At the DFT-r2SCAN level, Au3AgCu2 (space group No. 123) shows a ΔHf of -0.06 eV/atom.
At the DFT-PBEsol level, Fe2Pd6Ag (space group No. 12) shows a ΔHf of -0.05 eV/atom.
According to BEEF-vdW, TiMnPd6Zn8 (space group I4/mmm) (remark: doubtful) has a ΔHf of -0.41 eV/atom.
At the DFT-PBEsol level, Ta2Fe3Ga (space group No. 194) shows a ΔHf of -0.32 eV/atom.
In the lab, Zn2SiO4 (R-3) shows a formation enthalpy of -1636.7 kJ/mol (298 K). According to DFT-PBEsol, Zn2SiO4-V (space group No. 74) has a ΔHf of -2.03 eV/atom.
At the mBEEF level, In2AlN2P (space group Imm2) (remark: doubtful: it includes the strain energy of another functional's geometry) shows a ΔHf of 0.05 eV/atom.
At the DFT-r2SCAN level, MgZr2Mo (space group No. 123) shows a ΔHf of -0.02 eV/atom.
According to PET-MAD-S 1.6 (machine-learned potential), CuAlSTe (space group No. 40) has a ΔHf of -0.61 eV/atom.